Simulation summary

(2×1) phase of H-covered Si(001), reaction AsH3(g) + H* → AsH2* + H2(g) (exchange with a surface group; the two bonds swap partners) at a surface Si atom, 2.36 nm² cell; r2SCAN+rVV10 (remark: not checked against measurements); E_ads of the unreacted molecule (negative = bound) -0.20 eV; reaction energy from separated reactants to separated products -0.41 eV; pre-desorption reaction energy, from separated reactants to adsorbed products -0.42 eV; E_des of the gaseous product 0.01 eV